Simulation summary

aluminum nitride (space group F$\bar{4}$3m, #216), under [111] uniaxial tensile stress
functional: r²SCAN
d(Al–N) of the most stretched bond at tensile strain ε = 0%: 1.891 angstrom
d(Al–N) of the most stretched bond at tensile strain ε = 1%: 1.903 angstrom
d(Al–N) of the most stretched bond at tensile strain ε = 2.5%: 1.922 angstrom
d(Al–N) of the most stretched bond at tensile strain ε = 5%: 1.958 angstrom
d(Al–N) of the most stretched bond at tensile strain ε = 7.5%: 2.002 angstrom
d(Al–N) of the most stretched bond at tensile strain ε = 10%: 2.056 angstrom